* ZrO2 (monoclinic, P21/c), lattice-matched to the polar phase's (101) plane under -1% biaxial strain, in its own preferred orientation by energy: PBEsol (remark: not checked against measurements; the monoclinic phase is strongly distorted) energy relative to the polar Pca21 film 50.3 meV per formula unit
* La:ZrO2 in the antipolar Pbca phase, 6.25 cation% La, with compensating V_O on 1.56% of O sites, +2% biaxial strain relative to the polar phase's (111) plane, lowest-energy orientation for this phase, one Zr30La2O63 SQS cell: PBEsol (remark: not checked against measurements) energy relative to the polar Pca21 film -3.3 meV per formula unit
* antipolar orthorhombic (Pbca) ZrO2 with uncompensated vacancies on 3.12% of the O sites, clamped to the polar phase's (001) plane at -2% biaxial strain, in its own lowest orientation, Zr32O62 cell: r²SCAN+rVV10 (remark: not checked against measurements) energy relative to the polar Pca21 film -41.5 meV per formula unit
* Pca2₁ Hf0.5Zr0.5O2 with 3.12% Zn on cation sites, compensated by vacancies on 1.56% of O sites, +2% biaxial strain relative to the polar phase's (111) plane, lowest-energy orientation for this phase, one Zr16Hf15ZnO63 SQS cell: r²SCAN+rVV10 (remark: not checked against measurements) energy relative to the polar Pca21 film 0.0 meV per formula unit
* Er:HfO2 in the antipolar Pbca phase, 6.25 cation% Er, with compensating V_O on 1.56% of O sites, -2% biaxial strain relative to the polar phase's (111) plane, lowest-energy orientation for this phase, one Hf30Er2O63 SQS cell: PBEsol (remark: not checked against measurements) energy relative to the polar Pca21 film -12.5 meV per formula unit
* polar orthorhombic (Pca21) HfO2 with Gd on 12.5% of the cation sites and compensating vacancies on 3.12% of the O sites, clamped to the polar phase's (001) plane at -2% biaxial strain, in its own lowest orientation, one quasi-random Hf28Gd4O62 cell: LDA (remark: not checked against measurements) energy relative to the polar Pca21 film -24.4 meV per formula unit
* monoclinic (P21/c) Hf0.5Zr0.5O2 with Er on 6.25% of the cation sites and compensating vacancies on 1.56% of the O sites, clamped to the polar phase's (001) plane at -2% biaxial strain, in its own lowest orientation, one quasi-random Hf15Zr15Er2O63 cell: LDA (remark: not checked against measurements) energy relative to the polar Pca21 film -16.8 meV per formula unit
* tetragonal P42/nmc ZrO2 with Zn substituting 3.12% of the cation sites and charge-compensating vacancies on 1.56% of the O sites, -2% biaxial strain relative to the polar phase's (111) plane, lowest-energy orientation for this phase, one Zr31ZnO63 SQS cell: HSE06 on r²SCAN+rVV10 geometries (remark: the same calculation in r2SCAN+rVV10 missed its lab check) energy relative to the polar Pca21 film -0.6 meV per formula unit
* polar Pca2₁ ZrO2 with anion-site N at 3.12% and charge-compensating O vacancies at 1.56% of the O sites, epitaxially matched to polar-phase (111) at +2% in-plane biaxial strain, oriented to minimize its own energy, Zr32O61N2 cell: r²SCAN (remark: not checked against measurements) energy relative to the polar Pca21 film 0.0 meV per formula unit
* tetragonal (P42/nmc) HfO2 with Ti on 12.5% of the cation sites, clamped to the polar phase's (111) plane at -2% biaxial strain, in its own lowest orientation, one quasi-random Hf28Ti4O64 cell: HSE06 on r²SCAN+rVV10 geometries (remark: the same calculation in r2SCAN+rVV10 missed its lab check; the tetragonal cell is distorted, and is tetragonal only on average) energy relative to the polar Pca21 film -12.2 meV per formula unit
* polar orthorhombic (Pca21) ZrO2 with Gd on 12.5% of the cation sites and compensating vacancies on 3.12% of the O sites, clamped to the polar phase's (111) plane at 0% biaxial strain, in its own lowest orientation, one quasi-random Zr28Gd4O62 cell: PBEsol (remark: not checked against measurements; a more distorted form of the stress-free polar phase is lower) energy relative to the polar Pca21 film 0.0 meV per formula unit
* Ba:ZrO2 in the antipolar Pbca phase, 6.25 cation% Ba, with compensating V_O on 3.12% of O sites, 0% biaxial strain relative to the polar phase's (001) plane, lowest-energy orientation for this phase, one Zr30Ba2O62 SQS cell: LDA (remark: not checked against measurements) energy relative to the polar Pca21 film -19.3 meV per formula unit